Task: estimate the PET-MAD-S 1.6+D3(BJ) (machine-learned potential) result for a freestanding sheet of Zr3Se2S4 (P-1) (2-layer-thick film).
Answer: cleavage energy 0.35 J/m²

Task: estimate the PBE+D3(BJ) result for a freestanding sheet of ordered In0.5Ga0.5S0.5Se0.5 (R3m) (2-layer-thick film).
Answer: cleavage energy 0.32 J/m²

Task: estimate the PBE+D3(BJ) result for a freestanding sheet of Hg2PBr (R3m) (3-layer-thick film).
Answer: cleavage energy 0.34 J/m²

Task: estimate the PBE+D3(BJ) result for a freestanding sheet of monoclinic GaTe (1 monolayer).
Answer: cleavage energy 0.34 J/m²

Q: What does r2SCAN+D3(BJ) give for a freestanding sheet of tolbachite (CuCl2) (C2/m) (3-layer-thick film)?
A: The cleavage energy is 0.23 J/m².

Q: What does rev-vdW-DF2 give for a freestanding sheet of ordered GeSb2Se1.5Te2.5 (Cm) (1 monolayer)?
A: The cleavage energy is 0.42 J/m².

Task: estimate the MACE-MPA-0+D3(BJ) (machine-learned potential) result for a freestanding sheet of ordered GaTe0.5Se0.5 (Cm) (1 monolayer).
Answer: cleavage energy 0.33 J/m²

Q: What does PBE+D3(BJ) give for a freestanding sheet of paraguanajuatite (Bi2Se3) (2-layer-thick film)?
A: The cleavage energy is 0.41 J/m².

Task: estimate the LDA result for a freestanding sheet of CuGaI4 (C2/m) (3-layer-thick film).
Answer: cleavage energy 0.22 J/m²

Q: What does rev-vdW-DF2 give for a freestanding sheet of ordered NiS0.5Se0.5 (P4mm) (5-layer-thick film) (remark: doubtful)?
A: The cleavage energy is 0.58 J/m².

Task: estimate the LDA result for a freestanding sheet of BN (P-6m2) (3-layer-thick film).
Answer: cleavage energy 0.16 J/m²

Q: What does optB88-vdW give for a sheet of TiSSe (P63mc) (3 layers)?
A: The cleavage energy is 0.38 J/m².

Q: What does PBE+D3(BJ) give for a sheet of HfPtS4 (P2/m) (1 layer)?
A: The cleavage energy is 0.45 J/m².

Q: What does PBE+D3(BJ) give for a freestanding sheet of ordered Sb2Se0.5S2.5 (Cm) (1 monolayer)?
A: The cleavage energy is 0.36 J/m².

Task: estimate the PBE+D3(BJ) result for a sheet of HfZrS4 (C2/m) (2 layers).
Answer: cleavage energy 0.42 J/m²

Task: estimate the LDA result for a sheet of GeBi2Te4 (R-3m) (2 layers).
Answer: cleavage energy 0.30 J/m²

Q: What does PBE+D3(BJ) give for a freestanding sheet of HfZrVSe6 (P3m1) (1 monolayer)?
A: The cleavage energy is 0.44 J/m².

Q: What does MACE-MPA-0+D3(BJ) (machine-learned potential) give for a freestanding sheet of Bi4AsTe4Cl (C2/m) (2-layer-thick film)?
A: The cleavage energy is 0.43 J/m².

Q: What does PET-MAD-S 1.6+D3(BJ) (machine-learned potential) give for a freestanding sheet of rhombohedral WS2 (4-layer-thick film)?
A: The cleavage energy is 0.54 J/m².

Q: What does PBE+D3(BJ) give for a sheet of Mo2SSe3 (P21/m) (1 layer)?
A: The cleavage energy is 0.54 J/m².

Q: What does PBE+D3(BJ) give for a sheet of SnPtS2Se2 (Pm) (1 layer)?
A: The cleavage energy is 0.46 J/m².

Q: What does PBE+D3(BJ) give for a freestanding sheet of GeSSe (P3m1) (2-layer-thick film)?
A: The cleavage energy is 0.38 J/m².

Task: estimate the PBE+D3(BJ) result for a freestanding sheet of InTe (R3m) (2-layer-thick film).
Answer: cleavage energy 0.32 J/m²

Q: What does rVV10 give for a freestanding sheet of SnSb2Te4 (R-3m) (2-layer-thick film)?
A: The cleavage energy is 0.44 J/m².